Calculated properties

zirconium ruthenium germanide Zr4Ru7Ge6 [Im-3m, no. 229] by r2SCAN -> interband part of Im ε(ω) at a photon energy of 0.5 eV 26, interband part of Im ε(ω) at a photon energy of 0.75 eV 52, interband part of Im ε(ω) at a photon energy of 1 eV 29, interband part of Im ε(ω) at a photon energy of 1.25 eV 20, interband part of Im ε(ω) at a photon energy of 1.5 eV 20, interband part of Im ε(ω) at a photon energy of 2 eV 38
Li-Mg-Ga compound Li4MgGa [P6/mmm, no. 191] by r2SCAN -> interband part of Im ε(ω) at a photon energy of 3 eV 4.1, interband part of Im ε(ω) at a photon energy of 5 eV 2.9
nickel iridium telluride NiIr2Te4 [Fd-3m, no. 227] by r2SCAN -> interband part of Im ε(ω) at a photon energy of 0.5 eV 77, interband part of Im ε(ω) at a photon energy of 0.75 eV 61, interband part of Im ε(ω) at a photon energy of 1 eV 20, interband part of Im ε(ω) at a photon energy of 1.25 eV 9.6, interband part of Im ε(ω) at a photon energy of 1.5 eV 11, interband part of Im ε(ω) at a photon energy of 2 eV 14
YZn3 [Pnma] by r2SCAN -> interband part of Im ε(ω) at a photon energy of 0.5 eV 57, interband part of Im ε(ω) at a photon energy of 0.75 eV 41, interband part of Im ε(ω) at a photon energy of 1 eV 40, interband part of Im ε(ω) at a photon energy of 1.25 eV 34, interband part of Im ε(ω) at a photon energy of 1.5 eV 26, interband part of Im ε(ω) at a photon energy of 2 eV 20
La-Rh-Zn compound La8RhZn2 [C2/m, no. 12] by r2SCAN -> interband part of Im ε(ω) at a photon energy of 0.5 eV 75, interband part of Im ε(ω) at a photon energy of 0.75 eV 63, interband part of Im ε(ω) at a photon energy of 1 eV 52, interband part of Im ε(ω) at a photon energy of 1.25 eV 43, interband part of Im ε(ω) at a photon energy of 1.5 eV 36, interband part of Im ε(ω) at a photon energy of 2 eV 23
Mg-Rh-Sn compound MgRhSn [F-43m, no. 216] by r2SCAN -> interband part of Im ε(ω) at a photon energy of 0.5 eV 28, interband part of Im ε(ω) at a photon energy of 0.75 eV 43, interband part of Im ε(ω) at a photon energy of 1 eV 28, interband part of Im ε(ω) at a photon energy of 1.25 eV 14, interband part of Im ε(ω) at a photon energy of 1.5 eV 7.9, interband part of Im ε(ω) at a photon energy of 2 eV 9.2
Y-Mg-In compound Y3MgIn2 [Cmmm, no. 65] by r2SCAN -> interband part of Im ε(ω) at a photon energy of 3 eV 11, interband part of Im ε(ω) at a photon energy of 5 eV 5.2
scandium zirconium zinc nitride Sc2ZrZnN [P4/mmm, no. 123] by r2SCAN -> interband part of Im ε(ω) at a photon energy of 0.5 eV 4.7, interband part of Im ε(ω) at a photon energy of 0.75 eV 5.7, interband part of Im ε(ω) at a photon energy of 1 eV 12, interband part of Im ε(ω) at a photon energy of 1.25 eV 15, interband part of Im ε(ω) at a photon energy of 1.5 eV 20, interband part of Im ε(ω) at a photon energy of 2 eV 18
Ni6Ge2Si [P-62m, no. 189] by r2SCAN -> interband part of Im ε(ω) at a photon energy of 0.5 eV 24, interband part of Im ε(ω) at a photon energy of 0.75 eV 26, interband part of Im ε(ω) at a photon energy of 1 eV 26, interband part of Im ε(ω) at a photon energy of 1.25 eV 29, interband part of Im ε(ω) at a photon energy of 1.5 eV 30, interband part of Im ε(ω) at a photon energy of 2 eV 26
Y8RhGe3Te4 [R-3m] by r2SCAN+rVV10 -> interband part of Im ε(ω) at a photon energy of 3 eV 11, interband part of Im ε(ω) at a photon energy of 5 eV 9.6
calcium ruthenium rhodium germanide Ca2RuRhGe2 [P-4m2, no. 115] by r2SCAN -> interband part of Im ε(ω) at a photon energy of 3 eV 9.9, interband part of Im ε(ω) at a photon energy of 5 eV 6.7
Ba-Rh-Sn compound Ba3Rh2Sn4 [C2/m, no. 12] by r2SCAN -> interband part of Im ε(ω) at a photon energy of 3 eV 9.6, interband part of Im ε(ω) at a photon energy of 5 eV 6.5
Fe-Ni-Ga compound Fe2Ni5Ga [Fmmm, no. 69] by r2SCAN -> interband part of Im ε(ω) at a photon energy of 0.5 eV 84, interband part of Im ε(ω) at a photon energy of 0.75 eV 38, interband part of Im ε(ω) at a photon energy of 1 eV 34, interband part of Im ε(ω) at a photon energy of 1.25 eV 33, interband part of Im ε(ω) at a photon energy of 1.5 eV 28, interband part of Im ε(ω) at a photon energy of 2 eV 24
Ir-Zn-Sn compound Ir2ZnSn2 [Immm, no. 71] by r2SCAN -> interband part of Im ε(ω) at a photon energy of 3 eV 9.0, interband part of Im ε(ω) at a photon energy of 5 eV 16
palladium tin bismuth arsenide Pd7SnBi2As2 [I4/mmm, no. 139] by r2SCAN -> interband part of Im ε(ω) at a photon energy of 0.5 eV 62, interband part of Im ε(ω) at a photon energy of 0.75 eV 44, interband part of Im ε(ω) at a photon energy of 1 eV 43, interband part of Im ε(ω) at a photon energy of 1.25 eV 49, interband part of Im ε(ω) at a photon energy of 1.5 eV 41, interband part of Im ε(ω) at a photon energy of 2 eV 23
barium bismuth oxide Ba4Bi3O11 [Amm2, no. 38] by r2SCAN -> interband part of Im ε(ω) at a photon energy of 3 eV 1.4, interband part of Im ε(ω) at a photon energy of 5 eV 1.0